compound & symmetry & case & functional & remark & result \\
\hline
Hg2Cd4S2Te3Se & Cm & - & Stillinger-Weber (force field) & - & shear modulus (Hill average) 22.45 GPa; Young's modulus (Hill average) 58.33 GPa; Poisson's ratio (Hill average) 0.299; longitudinal speed of sound in a polycrystal 3.493 km/s; transverse speed of sound in a polycrystal 1.870 km/s; elastic Debye temperature 200.8 K \\
ordered Cd$_{0.5}$Hg$_{0.5}$S & P4/mmm, #123 & - & MACE-MPA-0 (machine-learned potential) & - & shear modulus (Hill average) 24.42 GPa; Young's modulus (Hill average) 65.44 GPa; elastic constant C11 103.4 GPa; elastic constant C12 50.61 GPa; elastic constant C13 52.51 GPa; elastic constant C33 96.38 GPa \\
SnPb2S3 & P-3m1 & - & r2SCAN & - & shear modulus (Hill average) 32.78 GPa; Young's modulus (Hill average) 82.71 GPa; elastic constant C11 98.90 GPa; elastic constant C12 30.15 GPa; elastic constant C13 44.03 GPa \\
Ta$_3$NaK$_2$O$_9$ & P$\bar{3}$m1, #164 & - & PBEsol & - & shear modulus (Hill average) 124.1 GPa; Young's modulus (Hill average) 309.7 GPa; elastic constant C11 362.5 GPa; elastic constant C12 109.9 GPa; elastic constant C13 142.8 GPa \\
PtFeCaSi$_2$ & I$\bar{4}$m2, #119 & - & SevenNet-l3i5 (machine-learned potential) & - & shear modulus (Hill average) 47.45 GPa; Young's modulus (Hill average) 125.0 GPa; elastic constant C11 173.5 GPa; elastic constant C12 76.87 GPa; elastic constant C13 87.33 GPa; elastic constant C33 180.0 GPa \\
BiInCdTe & R3m, #160 & - & SevenNet-0+D3(BJ) (machine-learned potential) & - & shear modulus (Hill average) 8.39 GPa; Young's modulus (Hill average) 23.49 GPa; elastic constant C11 49.96 GPa; elastic constant C12 32.74 GPa; elastic constant C13 32.17 GPa; elastic constant C33 57.55 GPa \\
FeReGe & P6$_3$/mmc, #194 & - & MACE-MPA-0 (machine-learned potential) & - & shear modulus (Hill average) 42.62 GPa; Young's modulus (Hill average) 121.1 GPa; elastic constant C11 325.9 GPa; elastic constant C12 230.6 GPa; elastic constant C13 180.6 GPa; elastic constant C33 456.8 GPa \\
CrMoW$_2$N$_4$ & P$\bar{6}$, #174 & - & PET-OMat-S (machine-learned potential) & - & shear modulus (Hill average) 191.2 GPa; Young's modulus (Hill average) 485.4 GPa; highest zone-centre vibration of the computed cell 634.4 cm⁻¹; energy relative to the P-6m2 order -7.782 meV/atom; Poisson's ratio (Hill average) 0.269; longitudinal speed of sound in a polycrystal 7.038 km/s \\
RaNiCl6 & R-3m & on the lattice of RaPdCl6 & PBEsol & - & shear modulus (Hill average) 4.21 GPa; Young's modulus (Hill average) 11.61 GPa; elastic constant C11 17.76 GPa; elastic constant C12 10.33 GPa; elastic constant C13 11.72 GPa; elastic constant C33 59.51 GPa \\
ordered Y$_2$Si$_{0.5}$Ge$_{0.5}$Te & Cmmm, #65 & - & PET-OMat-S (machine-learned potential) & - & shear modulus (Hill average) 33.97 GPa; Young's modulus (Hill average) 86.81 GPa; Poisson's ratio (Hill average) 0.278; longitudinal speed of sound in a polycrystal 4.516 km/s; transverse speed of sound in a polycrystal 2.506 km/s; elastic Debye temperature 276.0 K \\
AlIrF$_6$ & R$\bar{3}$, #148 & - & r2SCAN & - & shear modulus (Hill average) 43.70 GPa; Young's modulus (Hill average) 103.7 GPa; elastic constant C11 104.6 GPa; elastic constant C12 0.52 GPa; elastic constant C13 48.33 GPa \\
ordered Mg$_{0.5}$Zn$_{0.5}$Se$_{0.5}$Te$_{0.5}$ & Pmm2, #25 & - & SevenNet-l3i5 (machine-learned potential) & - & shear modulus (Hill average) 17.59 GPa; Young's modulus (Hill average) 46.53 GPa; Poisson's ratio (Hill average) 0.323; longitudinal speed of sound in a polycrystal 3.949 km/s; transverse speed of sound in a polycrystal 2.021 km/s; elastic Debye temperature 220.5 K \\
ordered Cd$_{0.6}$Zn$_{0.4}$Se$_{0.8}$Te$_{0.2}$ & R3m, #160 & - & PET-OMAD-S+D3(BJ) (machine-learned potential) & - & shear modulus (Hill average) 16.75 GPa; Young's modulus (Hill average) 45.68 GPa; elastic constant C11 78.30 GPa; elastic constant C12 41.42 GPa; elastic constant C13 41.24 GPa; elastic constant C33 101.1 GPa \\
Ga$_2$CuSbSe$_2$ & I$\bar{4}$m2, #119 & - & PET-MAD-S 1.6 (machine-learned potential) & - & shear modulus (Hill average) 29.06 GPa; Young's modulus (Hill average) 74.45 GPa; elastic constant C11 101.7 GPa; elastic constant C12 24.43 GPa; elastic constant C13 44.61 GPa; elastic constant C33 79.07 GPa \\
Ga$_5$Fe & I4/mcm, #140 & - & PET-OMat-S (machine-learned potential) & - & shear modulus (Hill average) 35.37 GPa; Young's modulus (Hill average) 92.35 GPa; elastic constant C11 140.3 GPa; elastic constant C12 27.64 GPa; elastic constant C13 52.28 GPa; elastic constant C33 180.3 GPa \\
Bi$_4$Ga$_4$CdSe & R3m, #160 & - & PET-OMAD-S (machine-learned potential) & - & shear modulus (Hill average) 16.32 GPa; Young's modulus (Hill average) 43.32 GPa; elastic constant C11 68.12 GPa; elastic constant C12 31.47 GPa; elastic constant C13 25.85 GPa; elastic constant C33 72.64 GPa \\
TaMn$_2$S$_4$ & C2/m, #12 & - & SevenNet-0 (machine-learned potential) & - & shear modulus (Hill average) 36.13 GPa; Young's modulus (Hill average) 95.37 GPa; Poisson's ratio (Hill average) 0.320; longitudinal speed of sound in a polycrystal 4.643 km/s; transverse speed of sound in a polycrystal 2.389 km/s; elastic Debye temperature 318.1 K \\
CuMoHf$_6$ & Pmmm, #47 & - & MACE-MPA-0 (machine-learned potential) & - & shear modulus (Hill average) 47.11 GPa; Young's modulus (Hill average) 125.0 GPa; Poisson's ratio (Hill average) 0.326; longitudinal speed of sound in a polycrystal 3.780 km/s; transverse speed of sound in a polycrystal 1.920 km/s; elastic Debye temperature 236.1 K \\
Ta$_5$Hf$_3$N$_8$ & Amm2, #38 & - & MACE-MPA-0 (machine-learned potential) & - & shear modulus (Hill average) 161.4 GPa; Young's modulus (Hill average) 415.6 GPa; Poisson's ratio (Hill average) 0.288; longitudinal speed of sound in a polycrystal 6.077 km/s; transverse speed of sound in a polycrystal 3.317 km/s; elastic Debye temperature 495.5 K \\
Hg$_2$Au$_4$Ca & I4/mmm, #139 & - & PET-OMAD-S (machine-learned potential) & - & shear modulus (Hill average) 16.44 GPa; Young's modulus (Hill average) 46.67 GPa; elastic constant C11 128.8 GPa; elastic constant C12 79.19 GPa; elastic constant C13 73.70 GPa; elastic constant C33 158.8 GPa \\
MgLi$_2$I$_4$ & Cmmm, #65 & - & PET-OMat-S (machine-learned potential) & - & shear modulus (Hill average) 9.24 GPa; Young's modulus (Hill average) 23.02 GPa; Poisson's ratio (Hill average) 0.246; longitudinal speed of sound in a polycrystal 2.577 km/s; transverse speed of sound in a polycrystal 1.495 km/s; elastic Debye temperature 156.7 K \\
Bi$_2$Lu$_2$Cs$_2$S & I4/mmm, #139 & - & PET-OMat-S (machine-learned potential) & - & shear modulus (Hill average) 14.87 GPa; Young's modulus (Hill average) 36.96 GPa; elastic constant C11 80.64 GPa; elastic constant C12 18.41 GPa; elastic constant C13 4.54 GPa; elastic constant C33 29.58 GPa \\
SiSe2 & P-3m1 & on the lattice of SiS2 & optB88-vdW & - & shear modulus (Hill average) 45.76 GPa; Young's modulus (Hill average) 119.0 GPa; elastic constant C11 251.3 GPa; elastic constant C12 85.63 GPa; elastic constant C13 43.56 GPa; elastic constant C33 120.0 GPa \\
W$_2$PbSrS$_8$ & I$\bar{4}$, #82 & - & PET-MAD-S 1.6 (machine-learned potential) & - & shear modulus (Hill average) 13.27 GPa; Young's modulus (Hill average) 35.81 GPa; elastic constant C11 60.85 GPa; elastic constant C12 35.43 GPa; elastic constant C13 29.38 GPa; elastic constant C33 50.07 GPa \\
CoNb$_5$Si$_2$ & P$\bar{4}$m2, #115 & - & PET-OMat-S (machine-learned potential) & - & shear modulus (Hill average) 67.97 GPa; Young's modulus (Hill average) 180.2 GPa; elastic constant C11 305.2 GPa; elastic constant C12 116.9 GPa; elastic constant C13 91.30 GPa; elastic constant C33 343.6 GPa \\
LuTaO4 & Cmc21 & - & r2SCAN & - & shear modulus (Hill average) 72.90 GPa; Young's modulus (Hill average) 182.0 GPa; Poisson's ratio (Hill average) 0.248; longitudinal speed of sound in a polycrystal 4.945 km/s; transverse speed of sound in a polycrystal 2.862 km/s \\
W$_3$Zr & Immm, #71 & - & EAM (force field) & - & shear modulus (Hill average) 116.4 GPa; Young's modulus (Hill average) 301.0 GPa; Poisson's ratio (Hill average) 0.293; longitudinal speed of sound in a polycrystal 5.018 km/s; transverse speed of sound in a polycrystal 2.717 km/s; elastic Debye temperature 351.6 K \\
KAuH3 & I4/mmm & - & PET-OMat-S (machine-learned potential) & - & shear modulus (Hill average) 9.31 GPa; Young's modulus (Hill average) 22.83 GPa; elastic constant C11 24.81 GPa; elastic constant C12 7.44 GPa; elastic constant C13 7.59 GPa; elastic constant C33 30.73 GPa \\
CoMo & Pnma, #62 & - & MACE-MPA-0 (machine-learned potential) & - & shear modulus (Hill average) 78.55 GPa; Young's modulus (Hill average) 211.6 GPa; Poisson's ratio (Hill average) 0.347; longitudinal speed of sound in a polycrystal 5.801 km/s; transverse speed of sound in a polycrystal 2.811 km/s; elastic Debye temperature 400.6 K \\
ordered Zr$_{0.2}$Ti$_{0.8}$S$_2$ & P$\bar{3}$m1, #164 & - & r²SCAN+D3(BJ) & - & shear modulus (Hill average) 30.19 GPa; Young's modulus (Hill average) 73.06 GPa; elastic constant C11 152.7 GPa; elastic constant C12 30.84 GPa; elastic constant C13 9.58 GPa \\
C$_{28}$H$_{14}$I$_2$N$_4$ & P$\bar{1}$, #2 & - & PET-MAD-S 1.6+D3(BJ) (machine-learned potential) & doubtful: it relaxed to a cell whose proportions differ from the given one's by over 8% & shear modulus (Hill average) 4.78 GPa; Young's modulus (Hill average) 12.56 GPa; Poisson's ratio (Hill average) 0.313 \\
FeCuO3 & R-3 & - & PET-OMat-S (machine-learned potential) & - & shear modulus (Hill average) 75.11 GPa; Young's modulus (Hill average) 197.1 GPa; elastic constant C11 283.7 GPa; elastic constant C12 139.9 GPa; elastic constant C13 120.5 GPa; elastic constant C33 250.2 GPa \\